First-principles data

RS-DDH run on Ga4Te3Se (Pm, #6), sheared by +1.5% between the [100] and [010] axes finished: calculated VBM–CBM gap = 1.09 eV
HSE06 run on Sc2InGaO6 (P-3m1), -3% uniaxial strain along [0001] finished: calculated VBM–CBM gap = 3.74 eV
N12 run on Ba2Ag2S2Se (C2/m) (remark: without LO-TO splitting) finished: ω_max(Γ) = 237 1/cm
r²SCAN run on LuO3 (Cmcm, #63), biaxially strained by +1% in the (001) plane finished: unit-cell edge length a = 3.896 angstrom, unit-cell edge length b = 13.11 angstrom, unit cell dimension c = 3.565 angstrom, D_calc = 8.134 g/cm3, nearest-neighbor distance averaged over all atoms = 1.756 angstrom, shortest Lu–X distance (X in the first shell) = 2.185 angstrom
HSE06 run on Tl2PbI3Cl (Cm, #8) (remark: doubtful) finished: hole eff. mass (directional harmonic avg.) = 1.258 m_0
r2SCAN+rVV10 run on Hf2Ru (P-3m1, #164) finished: E_f = -0.35 eV per atom
HSEsol+SOC run on MgZnTe2 (I-42d), +1% biaxial strain in the (110) plane (remark: without LO-TO splitting) finished: ω_max(Γ) = 260 1/cm
DD-PBE0 run on AlBr2I (P-1, #2) finished: calculated VBM–CBM gap = 5.90 eV
r²SCAN run on Rb2NaInI4 (P2/m, #10) finished: D_calc = 3.813 g/cm3, nearest-neighbor distance averaged over all atoms = 3.451 angstrom, unit-cell edge length a = 8.665 angstrom, unit-cell edge length b = 4.986 angstrom, unit cell dimension c = 8.712 angstrom, conventional unit cell angle β = 109.2 deg
r²SCAN run on NiPtPd8Bi2 (C2/m), at 4.5 GPa (remark: without LO-TO splitting) finished: ω_max(Γ) = 208 1/cm
GGA-PBEsol run on K2CaCl4 (C2/m, #12) finished: calculated VBM–CBM gap = 5.06 eV
r2SCAN+D3(BJ) run on NbSnSSe3 (P3m1, #156) finished: D_calc = 5.794 g/cm3, nearest-neighbor distance averaged over all atoms = 2.626 angstrom, unit-cell edge length a = 3.565 angstrom, unit cell dimension c = 12.51 angstrom, average of the 6 shortest interatomic distances from the Sn site = 2.698 angstrom